DFT results

At the r2SCAN with HSE06 band edges level, aluminum on the tantalum site (Al_Ta) in Al1 O4 Ta1 [I41md] (remark: further charges may be stable) shows a transition level ε(−1/−2) measured from the VBM of 1.72 eV and a transition level ε(−1/−2) measured down from the CBM of 2.56 eV.
According to PBE0, a magnesium–silicon defect pair (Mg_Al–Si_Al) in corundum (Al2O3) has a transition level ε(+1/0) measured from the VBM of 0.73 eV and a transition level ε(0/−2) measured from the VBM of 7.74 eV.
According to r2SCAN+rVV10 with HSE06 band edges, iron incorporated on the zinc sublattice (Fe_Zn) in Cd1 Te2 Zn1 [P3m1] has a transition level ε(+1/0) measured from the VBM of 0.20 eV, a transition level ε(+1/0) measured down from the CBM of 1.49 eV, a transition level ε(0/−1) measured from the VBM of 1.42 eV and a transition level ε(0/−1) measured down from the CBM of 0.27 eV.
At the HSE06 hybrid DFT level, a native silicon interstitial (Si_i) in barium tetragermanate-type BaSi4O9 [P321] (remark: further charges may be stable) shows a transition level ε(−1/−2) measured from the VBM of 5.32 eV and a transition level ε(−1/−2) measured down from the CBM of 1.13 eV.